Relaxed structures from a DFT study of Sb substituting for Si at the coincidence interface of C54 TiSi2(001) with bcc Ta(110)

They can include metastable forms and reference structures, such as a clean host or a free molecule. Learned potentials proposed many of the starting structures, and made any amorphous part.

A periodic cell (SbSi71Ta60Ti36), relaxed in r2SCAN with the first 33 atoms held:
168
Lattice="7.1153 4.1324 0 -7.2 12.3972 0 -0.6965 -0.1469 22.2986" pbc="T T T"
Ta 2.035 4.507 18.835
Ta 0.564 1.54 19.219
Ta -2.115 6.433 19.221
Ta 0.659 7.025 19.24
Ta 3.507 7.469 19.218
Ta -0.79 9.544 19.167
Ta -2.353 11.867 19.162
Ta -3.794 14.383 19.241
Ta -1.022 14.981 19.207
Ta -0.773 4.052 19.287
Ta 4.842 4.965 19.277
Ta -3.633 8.828 19.296
Ta 0.491 12.584 19.294
Ta 2.095 10.055 19.424
Ta -5.242 11.346 19.424
Si 4.44 3.232 21.324
Si -0.367 5.791 21.334
Si -2.848 10.268 21.32
Si -0.292 11.151 21.319
Si 2.057 1.671 21.457
Si -0.278 2.968 21.527
Ti 2.036 4.512 21.451
Si 4.355 6.055 21.519
Si -3.042 7.256 21.472
Si 2.013 7.353 21.452
Si -0.079 14.169 21.454
Ti -0.282 0.277 21.595
Ti -2.762 4.611 21.595
Ti -0.439 8.493 21.567
Ti -2.695 12.928 21.564
Ti -5.122 8.642 21.68
Si 1.973 9.988 21.915
Si -5.097 11.433 21.916
Si 3.975 3.999 1.297
Si 1.482 5.322 1.286
Ti -0.864 6.707 1.324
Si -0.804 12.278 1.345
Ti -0.876 15.02 1.304
Ti 1.571 2.575 1.389
Si -0.779 3.962 1.378
Si 6.234 5.368 1.363
Ti 3.883 6.749 1.388
Si 1.529 8.116 1.367
Si -0.932 9.45 1.355
Si -3.273 13.614 1.371
Si -3.211 8.125 1.483
Si 3.903 9.458 1.516
Ti -3.161 10.843 1.527
Ti 1.423 10.881 1.512
Si -5.639 12.271 1.515
Si 1.462 13.6 1.464
Ti -0.854 2.596 3.542
Ti 3.908 2.619 3.506
Si 1.569 4.006 3.491
Si 6.315 3.996 3.488
Si -0.901 5.326 3.516
Si 3.844 5.321 3.485
Ti 1.514 6.707 3.474
Si -0.839 8.128 3.498
Ti -0.867 10.875 3.508
Si -0.913 13.626 3.471
Si 1.5 1.239 3.579
Ti -3.223 6.721 3.6
Si 3.925 8.108 3.585
Si 1.482 9.431 3.553
Si -3.259 9.461 3.634
Ti -5.614 10.862 3.588
Si -3.238 12.292 3.561
Si 1.555 12.266 3.583
Ti 0.329 4.628 5.634
Ti 5.073 4.684 5.617
Si 2.719 6.058 5.629
Si 0.304 7.411 5.58
Si 0.356 10.223 5.628
Si -6.88 11.605 5.63
Ti 0.301 12.952 5.632
Si -2.066 14.287 5.602
Si 0.366 1.94 5.707
Si -2.098 3.267 5.712
Si 2.664 3.274 5.657
Si -4.448 7.421 5.684
Ti -2.024 8.771 5.746
Ti 2.684 8.789 5.709
Si -4.397 10.209 5.715
Si -2.096 11.571 5.659
Ti -4.465 12.939 5.68
Si -1.985 6.013 5.76
Si 5.116 3.241 7.64
Si 0.259 6.092 7.606
Ti 0.362 8.848 7.698
Si 0.261 14.378 7.661
Si 2.741 1.933 7.824
Ti 2.529 4.694 7.8
Si 5.046 6.028 7.801
Si 2.567 7.34 7.837
Ti -4.267 8.788 7.805
Si -1.994 10.315 7.768
Si 2.736 10.253 7.807
Si -4.479 11.578 7.842
Si 0.322 11.581 7.779
Ti -2.074 12.968 7.843
Ti 0.337 0.532 7.856
Si 0.191 3.263 7.892
Ti -2.158 4.623 7.989
Si -2.026 7.264 7.982
Si 3.98 3.865 9.568
Si -5.682 9.627 9.575
Ti -0.906 15.007 9.848
Ti 1.419 2.314 9.94
Ti 0.723 6.97 9.852
Si 2.742 8.828 9.85
Ti -3.16 11.107 9.927
Ti 1.57 11.107 9.936
Ti 3.813 6.539 9.973
Si 6.062 5.211 10.086
Si -5.662 12.053 10.128
Si -0.626 12.447 10.102
Si -3.249 13.784 10.132
Si -0.906 3.854 10.203
Sb -0.694 9.418 10.165
Si -1.847 6.188 10.286
Si -3.61 8.631 10.431
Si 1.904 4.742 10.48
Ta 4.175 3.561 12.079
Ta -5.831 9.827 12.097
Ta -2.904 4.8 12.211
Ta 1.369 8.55 12.197
Ta -1.465 2.401 12.298
Ta -0.085 5.462 12.262
Ta -1.471 7.82 12.314
Ta -0.141 11.032 12.333
Ta -7.25 12.342 12.291
Ta -4.427 12.867 12.259
Ta -1.636 13.444 12.299
Ta -4.341 7.256 12.424
Ta 1.358 3.052 12.487
Ta 2.744 6.094 12.482
Ta -2.973 10.285 12.459
Ta 0.618 1.401 14.644
Ta -0.782 3.946 14.621
Ta 2.076 4.495 14.631
Ta 4.903 5.031 14.577
Ta -2.217 6.397 14.621
Ta 0.628 7.014 14.592
Ta 3.521 7.585 14.636
Ta -0.828 9.455 14.641
Ta -5.155 11.332 14.593
Ta -2.295 11.936 14.639
Ta 0.58 12.494 14.616
Ta -3.712 14.391 14.566
Ta -0.889 14.954 14.596
Ta -3.706 8.881 14.671
Ta 1.995 9.998 14.658
Ta -1.502 2.423 16.929
Ta 1.313 2.915 16.865
Ta 4.191 3.507 16.874
Ta -2.918 4.929 16.92
Ta -0.097 5.491 16.891
Ta 2.806 6.076 16.858
Ta -1.511 7.942 16.907
Ta 1.338 8.558 16.933
Ta -3.022 10.402 16.92
Ta -0.126 11.002 16.924
Ta -7.302 12.324 16.897
Ta -4.464 12.837 16.924
Ta -1.613 13.45 16.882
Ta -4.402 7.391 16.973
Ta -5.851 9.868 16.959

A periodic cell (SbSi71Ta60Ti36), relaxed in r2SCAN with the first 33 atoms held:
168
Lattice="7.1153 4.1324 0 -7.2 12.3972 0 -0.6965 -0.1469 22.2986" pbc="T T T"
Ta 2.035 4.507 18.835
Ta 0.564 1.54 19.219
Ta -2.115 6.433 19.221
Ta 0.659 7.025 19.24
Ta 3.507 7.469 19.218
Ta -0.79 9.544 19.167
Ta -2.353 11.867 19.162
Ta -3.794 14.383 19.241
Ta -1.022 14.981 19.207
Ta -0.773 4.052 19.287
Ta 4.842 4.965 19.277
Ta -3.633 8.828 19.296
Ta 0.491 12.584 19.294
Ta 2.095 10.055 19.424
Ta -5.242 11.346 19.424
Si 4.44 3.232 21.324
Si -0.367 5.791 21.334
Si -2.848 10.268 21.32
Si -0.292 11.151 21.319
Si 2.057 1.671 21.457
Si -0.278 2.968 21.527
Ti 2.036 4.512 21.451
Si 4.355 6.055 21.519
Si -3.042 7.256 21.472
Si 2.013 7.353 21.452
Si -0.079 14.169 21.454
Ti -0.282 0.277 21.595
Ti -2.762 4.611 21.595
Ti -0.439 8.493 21.567
Ti -2.695 12.928 21.564
Ti -5.122 8.642 21.68
Si 1.973 9.988 21.915
Si -5.097 11.433 21.916
Si 3.974 3.977 1.29
Si 1.482 5.309 1.284
Ti -0.865 6.697 1.326
Si -0.804 12.256 1.348
Ti -0.88 14.998 1.304
Ti 1.569 2.555 1.384
Si -0.784 3.949 1.368
Si 6.234 5.348 1.356
Ti 3.882 6.734 1.382
Si 1.53 8.104 1.369
Si -0.931 9.437 1.367
Si -3.273 13.586 1.375
Si -3.21 8.112 1.481
Si 3.902 9.444 1.511
Ti -3.163 10.824 1.528
Ti 1.424 10.864 1.519
Si -5.645 12.244 1.511
Si 1.46 13.582 1.466
Ti -0.844 2.572 3.519
Ti 3.926 2.593 3.498
Si 1.577 3.98 3.477
Si 6.328 3.97 3.48
Si -0.902 5.311 3.505
Si 3.856 5.297 3.468
Ti 1.512 6.687 3.476
Si -0.838 8.111 3.513
Ti -0.855 10.853 3.53
Si -0.898 13.598 3.476
Si 1.534 1.21 3.561
Ti -3.223 6.705 3.595
Si 3.924 8.085 3.57
Si -3.248 9.436 3.639
Si 1.484 9.41 3.565
Ti -5.597 10.84 3.591
Si 1.561 12.249 3.588
Si -3.204 12.259 3.575
Si 2.677 3.23 5.639
Ti 0.33 4.591 5.6
Ti 5.077 4.64 5.604
Si 2.722 6.009 5.603
Si 0.312 7.406 5.603
Si -6.875 11.561 5.626
Ti 0.308 12.912 5.643
Si -2.055 14.241 5.599
Si 0.371 1.864 5.655
Si -1.984 6.006 5.726
Si 5.027 7.345 5.673
Si -4.449 7.398 5.683
Ti 2.707 8.759 5.704
Si -4.384 10.175 5.724
Si 0.372 10.185 5.67
Si -2.091 11.496 5.71
Ti -4.453 12.891 5.675
Ti -2.025 8.747 5.776
Si 5.134 3.205 7.635
Si 0.261 6.015 7.581
Si 0.295 3.154 7.741
Si 0.289 14.348 7.658
Ti 0.357 0.489 7.848
Si 2.776 1.884 7.8
Ti 2.554 4.648 7.772
Si 5.073 5.988 7.78
Si 2.553 7.268 7.804
Ti -4.254 8.767 7.813
Ti 0.374 8.826 7.797
Si 2.736 10.225 7.78
Si 0.345 11.546 7.809
Ti -2.172 4.592 7.863
Si -1.897 10.211 7.914
Si -4.445 11.539 7.859
Ti -2.043 12.929 7.852
Si -1.914 7.268 8.011
Si 3.982 3.828 9.553
Si -5.7 9.573 9.583
Si 2.544 8.671 9.799
Ti -0.894 14.965 9.846
Ti 1.477 2.293 9.905
Ti 3.816 6.502 9.934
Ti 0.409 6.945 9.854
Ti 1.646 11.039 9.959
Ti -3.095 11.126 9.962
Si 6.038 5.141 10.097
Si -5.65 12.034 10.132
Si -0.625 12.343 10.081
Si -3.233 13.784 10.129
Sb -0.849 4.032 10.172
Si -0.604 9.471 10.204
Si -2.36 6.605 10.381
Si 1.926 4.753 10.48
Si -3.596 8.745 10.484
Ta 4.141 3.567 12.075
Ta -5.848 9.854 12.102
Ta -3.017 4.872 12.186
Ta 1.29 8.598 12.185
Ta -1.53 2.396 12.316
Ta -1.475 8.011 12.322
Ta -0.162 11.014 12.288
Ta -7.269 12.354 12.291
Ta -4.455 12.92 12.256
Ta -1.636 13.447 12.284
Ta -0.147 5.593 12.354
Ta 1.296 3.096 12.465
Ta 2.685 6.138 12.458
Ta -4.35 7.334 12.458
Ta -3.008 10.376 12.508
Ta 0.589 1.438 14.632
Ta -0.819 3.986 14.614
Ta 2.044 4.527 14.625
Ta 4.867 5.051 14.572
Ta -2.244 6.442 14.635
Ta 0.606 7.063 14.615
Ta 3.49 7.617 14.622
Ta -5.183 11.37 14.596
Ta 0.554 12.519 14.61
Ta -3.743 14.43 14.559
Ta -0.914 14.973 14.588
Ta -3.726 8.92 14.695
Ta -0.842 9.509 14.65
Ta 1.976 10.033 14.66
Ta -2.311 11.986 14.652
Ta -1.513 2.44 16.923
Ta 1.293 2.933 16.864
Ta 4.176 3.526 16.868
Ta -2.933 4.942 16.921
Ta -0.118 5.504 16.895
Ta 2.789 6.093 16.854
Ta -1.525 7.961 16.914
Ta 1.328 8.573 16.938
Ta -3.035 10.427 16.93
Ta -0.132 11.023 16.928
Ta -7.314 12.341 16.892
Ta -4.481 12.858 16.923
Ta -1.623 13.473 16.882
Ta -4.411 7.406 16.98
Ta -5.863 9.888 16.963

A periodic cell (SbSi71Ta60Ti36), relaxed in r2SCAN with the first 33 atoms held:
168
Lattice="7.1153 4.1324 0 -7.2 12.3972 0 -0.6965 -0.1469 22.2986" pbc="T T T"
Ta 2.035 4.507 18.835
Ta 0.564 1.54 19.219
Ta -2.115 6.433 19.221
Ta 0.659 7.025 19.24
Ta 3.507 7.469 19.218
Ta -0.79 9.544 19.167
Ta -2.353 11.867 19.162
Ta -3.794 14.383 19.241
Ta -1.022 14.981 19.207
Ta -0.773 4.052 19.287
Ta 4.842 4.965 19.277
Ta -3.633 8.828 19.296
Ta 0.491 12.584 19.294
Ta 2.095 10.055 19.424
Ta -5.242 11.346 19.424
Si 4.44 3.232 21.324
Si -0.367 5.791 21.334
Si -2.848 10.268 21.32
Si -0.292 11.151 21.319
Si 2.057 1.671 21.457
Si -0.278 2.968 21.527
Ti 2.036 4.512 21.451
Si 4.355 6.055 21.519
Si -3.042 7.256 21.472
Si 2.013 7.353 21.452
Si -0.079 14.169 21.454
Ti -0.282 0.277 21.595
Ti -2.762 4.611 21.595
Ti -0.439 8.493 21.567
Ti -2.695 12.928 21.564
Ti -5.122 8.642 21.68
Si 1.973 9.988 21.915
Si -5.097 11.433 21.916
Si 3.978 4 1.296
Si 1.487 5.327 1.289
Ti -0.86 6.712 1.321
Si -0.801 12.278 1.35
Ti -0.873 15.021 1.306
Ti 1.573 2.577 1.389
Si -0.777 3.961 1.373
Si 6.237 5.367 1.364
Ti 3.887 6.75 1.387
Si 1.534 8.118 1.37
Si -0.927 9.454 1.361
Si -3.271 13.614 1.374
Si -3.205 8.129 1.479
Si 3.906 9.46 1.515
Ti -3.158 10.848 1.524
Ti 1.429 10.883 1.516
Si -5.636 12.273 1.515
Si 1.466 13.602 1.465
Ti -0.844 2.597 3.539
Ti 3.917 2.62 3.506
Si 1.579 4.008 3.487
Si 6.322 3.999 3.491
Si -0.886 5.328 3.501
Si 3.853 5.321 3.483
Ti 1.519 6.71 3.485
Si -0.827 8.127 3.499
Ti -0.864 10.875 3.523
Si -0.909 13.627 3.477
Si 1.511 1.24 3.579
Ti -3.219 6.727 3.595
Si 3.932 8.107 3.584
Si 1.488 9.434 3.563
Si -3.26 9.468 3.622
Ti -5.612 10.867 3.588
Si -3.226 12.296 3.565
Si 1.555 12.268 3.586
Ti 0.336 4.627 5.625
Ti 5.08 4.684 5.623
Si 2.731 6.061 5.629
Si 0.304 7.419 5.614
Si -6.873 11.607 5.635
Ti 0.311 12.959 5.638
Si -2.055 14.293 5.607
Si 0.379 1.939 5.707
Si -2.086 3.254 5.713
Si 2.672 3.269 5.654
Si -1.972 5.968 5.692
Si -4.434 7.435 5.684
Ti -2.011 8.813 5.708
Ti 2.702 8.792 5.712
Si -4.382 10.222 5.712
Si 0.373 10.228 5.651
Si -2.098 11.564 5.681
Ti -4.456 12.939 5.683
Si 0.399 6.025 7.617
Si 5.121 3.246 7.655
Si 0.283 14.387 7.671
Si 2.758 1.931 7.822
Ti 2.589 4.681 7.795
Si 5.076 6.024 7.813
Si 2.591 7.344 7.847
Ti -4.316 8.815 7.803
Ti 0.384 8.889 7.774
Si 2.662 10.225 7.794
Si -1.923 10.332 7.846
Si 0.322 11.604 7.793
Ti -2.064 12.976 7.85
Ti 0.352 0.533 7.861
Si 0.218 3.262 7.891
Si -4.465 11.576 7.857
Ti -2.142 4.599 7.987
Sb -1.971 7.399 8.126
Si 3.991 3.867 9.594
Si -5.714 9.591 9.601
Ti 1.452 2.31 9.937
Ti 0.637 7.027 9.857
Si 2.759 8.826 9.857
Ti 1.54 11.06 9.941
Ti -0.903 14.99 9.861
Ti 3.83 6.539 9.978
Ti -3.132 11.104 9.952
Si 6.083 5.204 10.092
Si -5.655 12.043 10.132
Si -0.667 12.372 10.084
Si -3.242 13.78 10.136
Si -0.87 3.823 10.225
Si -0.621 9.467 10.227
Si -1.856 6.1 10.425
Si -3.614 8.646 10.433
Si 1.887 4.761 10.464
Ta 4.159 3.541 12.096
Ta -5.834 9.826 12.11
Ta 1.331 8.572 12.169
Ta -1.475 2.384 12.315
Ta -2.929 4.774 12.268
Ta -0.086 5.474 12.29
Ta -1.456 7.892 12.264
Ta -0.168 10.993 12.285
Ta -7.257 12.331 12.296
Ta -4.433 12.874 12.263
Ta -1.633 13.434 12.295
Ta -4.336 7.251 12.41
Ta 1.337 3.06 12.471
Ta 2.73 6.094 12.477
Ta -2.982 10.289 12.457
Ta 0.613 1.402 14.643
Ta -0.793 3.95 14.631
Ta 2.067 4.493 14.627
Ta 4.895 5.025 14.583
Ta -2.216 6.414 14.616
Ta 0.618 7.024 14.593
Ta 3.507 7.58 14.648
Ta -0.836 9.46 14.623
Ta 1.989 9.999 14.649
Ta -5.162 11.332 14.597
Ta -2.302 11.939 14.64
Ta 0.57 12.482 14.6
Ta -3.719 14.391 14.568
Ta -0.895 14.945 14.599
Ta -3.715 8.882 14.662
Ta -1.505 2.423 16.932
Ta 1.307 2.916 16.865
Ta 4.188 3.506 16.874
Ta -2.922 4.933 16.922
Ta -0.103 5.493 16.893
Ta 2.801 6.076 16.86
Ta -1.516 7.944 16.901
Ta 1.333 8.561 16.93
Ta -3.027 10.401 16.918
Ta -0.128 11.003 16.917
Ta -7.304 12.321 16.899
Ta -4.468 12.837 16.925
Ta -1.614 13.448 16.883
Ta -4.406 7.392 16.971
Ta -5.854 9.865 16.957

A periodic cell (SbSi71Ta60Ti36), relaxed in r2SCAN with the first 33 atoms held:
168
Lattice="7.1153 4.1324 0 -7.2 12.3972 0 -0.6965 -0.1469 22.2986" pbc="T T T"
Ta 2.035 4.507 18.835
Ta 0.564 1.54 19.219
Ta -2.115 6.433 19.221
Ta 0.659 7.025 19.24
Ta 3.507 7.469 19.218
Ta -0.79 9.544 19.167
Ta -2.353 11.867 19.162
Ta -3.794 14.383 19.241
Ta -1.022 14.981 19.207
Ta -0.773 4.052 19.287
Ta 4.842 4.965 19.277
Ta -3.633 8.828 19.296
Ta 0.491 12.584 19.294
Ta 2.095 10.055 19.424
Ta -5.242 11.346 19.424
Si 4.44 3.232 21.324
Si -0.367 5.791 21.334
Si -2.848 10.268 21.32
Si -0.292 11.151 21.319
Si 2.057 1.671 21.457
Si -0.278 2.968 21.527
Ti 2.036 4.512 21.451
Si 4.355 6.055 21.519
Si -3.042 7.256 21.472
Si 2.013 7.353 21.452
Si -0.079 14.169 21.454
Ti -0.282 0.277 21.595
Ti -2.762 4.611 21.595
Ti -0.439 8.493 21.567
Ti -2.695 12.928 21.564
Ti -5.122 8.642 21.68
Si 1.973 9.988 21.915
Si -5.097 11.433 21.916
Si 3.971 4 1.301
Si 1.479 5.323 1.294
Ti -0.868 6.705 1.328
Si -0.81 12.276 1.35
Ti -0.878 15.019 1.306
Ti 1.568 2.579 1.397
Si -0.78 3.961 1.38
Si 6.231 5.367 1.364
Ti 3.881 6.746 1.389
Si 1.525 8.112 1.371
Si -0.936 9.445 1.361
Si -3.276 13.612 1.376
Si -3.213 8.127 1.477
Si 3.901 9.453 1.511
Ti -3.165 10.846 1.526
Ti 1.418 10.879 1.509
Si -5.64 12.275 1.514
Si 1.46 13.6 1.46
Ti -0.861 2.596 3.543
Ti 3.898 2.62 3.512
Si 1.557 4.012 3.512
Si 6.306 3.996 3.487
Si -0.901 5.321 3.524
Si 3.832 5.322 3.49
Ti 1.505 6.71 3.489
Si -0.842 8.118 3.513
Ti -0.88 10.871 3.519
Si -0.923 13.624 3.473
Si 1.495 1.239 3.585
Ti -3.237 6.72 3.582
Si 3.915 8.105 3.58
Si 1.467 9.43 3.554
Si -3.274 9.456 3.62
Ti -5.626 10.864 3.582
Si -3.24 12.289 3.572
Si 1.537 12.265 3.575
Ti 5.071 4.684 5.618
Si 2.716 6.07 5.644
Si 0.289 7.398 5.63
Si 0.339 10.203 5.643
Si -6.886 11.61 5.624
Ti 0.293 12.946 5.631
Si -2.073 14.279 5.603
Si 0.361 1.946 5.708
Si -2.1 3.272 5.707
Si 2.661 3.279 5.666
Ti 0.322 4.656 5.685
Si -2 6.017 5.714
Si -4.461 7.412 5.658
Ti -2.043 8.78 5.731
Ti 2.677 8.791 5.7
Si -4.402 10.22 5.695
Si -2.11 11.542 5.693
Ti -4.472 12.94 5.691
Si 5.114 3.236 7.639
Si 0.253 14.384 7.647
Si 0.249 6.114 7.732
Ti -4.323 8.789 7.746
Si 2.734 1.933 7.831
Ti 2.535 4.7 7.808
Si 5.053 6.032 7.796
Si 2.584 7.367 7.837
Ti 0.348 8.87 7.766
Si -1.941 10.267 7.847
Si 2.727 10.253 7.798
Si 0.304 11.574 7.777
Ti 0.337 0.527 7.857
Si 0.201 3.26 7.9
Si -2.045 7.267 7.854
Si -4.471 11.557 7.855
Ti -2.088 12.962 7.85
Ti -2.162 4.626 7.966
Si 3.991 3.869 9.567
Si -5.771 9.558 9.566
Si 2.88 8.884 9.849
Ti -0.917 14.982 9.845
Ti 1.418 2.315 9.945
Ti 0.894 7.102 9.913
Ti 1.498 11.007 9.936
Ti 3.836 6.54 9.97
Ti -3.118 11.149 9.962
Si 6.074 5.187 10.094
Si -1.508 6.088 10.138
Si -5.66 12.016 10.125
Si -0.677 12.361 10.086
Si -3.262 13.797 10.141
Si -0.894 3.752 10.18
Si -0.505 9.378 10.236
Sb -3.348 8.433 10.275
Si 1.927 4.755 10.476
Ta 4.194 3.557 12.076
Ta -5.844 9.82 12.096
Ta -2.822 4.839 12.181
Ta -1.366 7.819 12.248
Ta 1.421 8.587 12.199
Ta -1.44 2.395 12.312
Ta -0.027 5.452 12.255
Ta -0.181 10.967 12.277
Ta -7.239 12.323 12.29
Ta -4.421 12.845 12.256
Ta -1.633 13.421 12.294
Ta 1.391 3.044 12.487
Ta 2.786 6.106 12.479
Ta -4.393 7.248 12.498
Ta -2.967 10.274 12.488
Ta 0.63 1.395 14.646
Ta -0.757 3.95 14.619
Ta 2.094 4.493 14.631
Ta 4.92 5.028 14.578
Ta -2.186 6.405 14.594
Ta 0.656 7.011 14.583
Ta 3.553 7.587 14.634
Ta -0.817 9.44 14.631
Ta -5.155 11.319 14.596
Ta -2.292 11.925 14.64
Ta 0.577 12.471 14.594
Ta -3.704 14.384 14.566
Ta -0.884 14.939 14.593
Ta -3.7 8.873 14.673
Ta 2.009 9.98 14.673
Ta -1.494 2.424 16.929
Ta 1.321 2.913 16.865
Ta 4.199 3.504 16.874
Ta -2.902 4.932 16.916
Ta -0.085 5.49 16.888
Ta 2.819 6.076 16.859
Ta -1.503 7.934 16.901
Ta 1.348 8.555 16.929
Ta -3.019 10.394 16.92
Ta -0.123 10.998 16.921
Ta -7.297 12.319 16.897
Ta -4.462 12.832 16.925
Ta -1.608 13.443 16.878
Ta -4.396 7.386 16.979
Ta -5.851 9.859 16.958

A periodic cell (SbSi71Ta60Ti36), relaxed in r2SCAN with the first 33 atoms held:
168
Lattice="7.1153 4.1324 0 -7.2 12.3972 0 -0.6965 -0.1469 22.2986" pbc="T T T"
Ta 2.035 4.507 18.835
Ta 0.564 1.54 19.219
Ta -2.115 6.433 19.221
Ta 0.659 7.025 19.24
Ta 3.507 7.469 19.218
Ta -0.79 9.544 19.167
Ta -2.353 11.867 19.162
Ta -3.794 14.383 19.241
Ta -1.022 14.981 19.207
Ta -0.773 4.052 19.287
Ta 4.842 4.965 19.277
Ta -3.633 8.828 19.296
Ta 0.491 12.584 19.294
Ta 2.095 10.055 19.424
Ta -5.242 11.346 19.424
Si 4.44 3.232 21.324
Si -0.367 5.791 21.334
Si -2.848 10.268 21.32
Si -0.292 11.151 21.319
Si 2.057 1.671 21.457
Si -0.278 2.968 21.527
Ti 2.036 4.512 21.451
Si 4.355 6.055 21.519
Si -3.042 7.256 21.472
Si 2.013 7.353 21.452
Si -0.079 14.169 21.454
Ti -0.282 0.277 21.595
Ti -2.762 4.611 21.595
Ti -0.439 8.493 21.567
Ti -2.695 12.928 21.564
Ti -5.122 8.642 21.68
Si 1.973 9.988 21.915
Si -5.097 11.433 21.916
Si 3.979 3.993 1.294
Si 1.486 5.321 1.286
Ti -0.862 6.707 1.323
Si -0.803 12.269 1.348
Ti -0.876 15.011 1.308
Ti 1.574 2.569 1.385
Si -0.776 3.961 1.375
Si 6.238 5.361 1.367
Ti 3.888 6.747 1.389
Si 1.533 8.115 1.37
Si -0.93 9.453 1.358
Si -3.27 13.601 1.377
Si -3.209 8.121 1.485
Si 3.902 9.458 1.516
Ti -3.163 10.838 1.528
Ti 1.426 10.875 1.516
Si -5.642 12.254 1.51
Si 1.462 13.592 1.466
Ti -0.844 2.594 3.54
Ti 3.923 2.61 3.507
Si 1.585 3.996 3.48
Si 6.328 3.985 3.494
Si -0.904 5.331 3.51
Si 3.86 5.315 3.483
Ti 1.517 6.702 3.477
Si -0.846 8.131 3.496
Ti -0.858 10.867 3.524
Si -0.903 13.612 3.475
Si 1.544 1.216 3.552
Ti -3.216 6.717 3.608
Si 3.932 8.109 3.584
Si 1.489 9.428 3.563
Si -3.251 9.453 3.635
Ti -5.603 10.852 3.591
Si -3.211 12.275 3.578
Si 1.561 12.26 3.587
Si 0.392 1.839 5.628
Ti 0.346 4.648 5.589
Ti 5.078 4.665 5.626
Si 2.73 6.055 5.617
Si 0.314 7.471 5.567
Si -6.876 11.553 5.641
Ti 0.308 12.932 5.642
Si -2.054 14.26 5.606
Si 2.677 3.245 5.661
Si -4.443 7.418 5.688
Si 5.007 7.394 5.71
Ti 2.706 8.791 5.714
Si -4.381 10.195 5.718
Si 0.372 10.215 5.657
Si -2.092 11.52 5.704
Ti -4.456 12.912 5.689
Si -1.976 6.031 5.787
Ti -2.022 8.774 5.756
Si 0.276 6.169 7.553
Si 5.139 3.21 7.654
Si 0.308 14.343 7.686
Ti 2.574 4.697 7.787
Si 4.945 5.953 7.804
Si 2.564 7.327 7.836
Ti -4.258 8.78 7.809
Ti 0.373 8.862 7.775
Si 2.736 10.26 7.803
Si 0.333 11.567 7.8
Ti 0.355 0.474 7.864
Si 2.837 1.864 7.861
Sb 0.206 3.271 7.948
Si -1.905 10.229 7.892
Si -4.445 11.534 7.86
Ti -2.043 12.941 7.855
Ti -2.191 4.654 8.033
Si -1.979 7.338 8.042
Si 3.969 3.835 9.581
Si -5.664 9.549 9.614
Ti 0.573 6.998 9.841
Si 2.661 8.763 9.824
Ti -0.883 14.982 9.861
Ti 1.515 2.239 10.032
Ti 3.81 6.523 9.983
Ti 1.571 11.039 9.955
Ti -3.114 11.075 9.954
Si 6.044 5.186 10.118
Si -0.654 12.358 10.08
Si -3.193 13.754 10.148
Si -0.643 9.452 10.195
Si -5.637 11.991 10.154
Si -1.025 3.966 10.338
Si -1.997 6.294 10.342
Si -3.507 8.591 10.377
Si 1.867 4.75 10.49
Ta 4.159 3.56 12.088
Ta -5.841 9.843 12.117
Ta -2.978 4.83 12.225
Ta 1.306 8.581 12.16
Ta -1.497 2.404 12.318
Ta -0.136 5.519 12.278
Ta -1.469 7.929 12.268
Ta -0.175 10.991 12.274
Ta -7.251 12.346 12.301
Ta -4.435 12.897 12.269
Ta -1.621 13.437 12.297
Ta -4.35 7.303 12.409
Ta 1.314 3.088 12.498
Ta 2.706 6.112 12.481
Ta -3.002 10.303 12.458
Ta 0.602 1.415 14.649
Ta -0.81 3.969 14.624
Ta 2.058 4.513 14.636
Ta 4.882 5.04 14.579
Ta -2.235 6.426 14.612
Ta 0.604 7.038 14.588
Ta 3.495 7.601 14.634
Ta -0.842 9.477 14.624
Ta 1.98 10.015 14.638
Ta -5.17 11.346 14.601
Ta -2.309 11.951 14.64
Ta 0.557 12.492 14.602
Ta -3.726 14.408 14.571
Ta -0.9 14.957 14.6
Ta -3.724 8.898 14.658
Ta -1.511 2.432 16.929
Ta 1.299 2.925 16.867
Ta 4.184 3.515 16.873
Ta -2.93 4.938 16.917
Ta -0.112 5.501 16.89
Ta 2.793 6.087 16.858
Ta -1.521 7.951 16.901
Ta 1.328 8.567 16.927
Ta -3.031 10.409 16.917
Ta -0.13 11.008 16.918
Ta -7.309 12.329 16.9
Ta -4.472 12.844 16.927
Ta -1.617 13.455 16.882
Ta -4.41 7.397 16.968
Ta -5.859 9.872 16.959
